## ordered SrPd2In0.25Ga0.75 (Fmm2, orthorhombic)
DFT (PBEsol) results
formation enthalpy: -0.67 eV/atom

## ordered FeAsTe0.25Se0.75 (P1, triclinic)
mBEEF results
remark: doubtful: it includes the strain energy of another functional's geometry
formation enthalpy: -0.28 eV/atom

## RbO2F2 (C2/m, monoclinic)
DFT (r2SCAN) results
remark: doubtful: it includes the strain energy of another functional's geometry
formation enthalpy: -1.03 eV/atom

## Ni2SnSb (Pbcm, orthorhombic)
PET-OMat-S (machine-learned potential) results
formation enthalpy: -0.27 eV/atom